## single layer of NbOI2-type NbOCl2, at +4% strain along the metal-oxygen chain axis with the other axis held, relaxed from a polar start
DFT (LDA) results
remark: the same calculation in r2SCAN+rVV10 missed its lab check
polar displacement of the metals along the metal-oxygen chain axis: 0.198 Å

## single layer of NbOI2-type NbOBr2, at -2% strain along the metal-oxygen chain axis with the other axis held, relaxed from a polar start
DFT-r2SCAN results
remark: the same calculation in r2SCAN+rVV10 missed its lab check; it has no polar well
polar displacement of the metals along the metal-oxygen chain axis: 0.016 Å